Computed values

Q: What does SCAN give for a (010)-oriented MgCd₂S₃ surface [Imm2, #44] (t_film = 18.4 Å) (remark: doubtful: it includes the strain energy of another functional's geometry)?
A: The surface energy per unit area is 0.50 J/m^2.

Task: estimate the CHGNet 0.3.0 (machine-learned potential) result for a (001)-oriented alpha-lead fluoride surface (t_film = 7.8 Å).
Answer: surface energy per unit area 0.16 J/m^2